First-principles data

Formula & Case & Method & Remark & NQCC C_Q for Ga-71 [MHz] \\
\hline
InGaZnO$_4$ quenched into the amorphous state at 270 K ps⁻¹ & Ga atom (bonded to 4 O at 1.80 to 1.91 Å) (the lower in coupling of 2 such), non-defective cell, melt-quench realization 7 & HSE06 on r2SCAN geometries & such values missed their lab check; a learned potential made the glass & 22.9 \\